First-principles data

compound & symmetry & method & bulk modulus [GPa] \\
\hline
GePSc$_{4}$Se$_{2}$ & P2/m, monoclinic & DFT (PBEsol) & 89 \\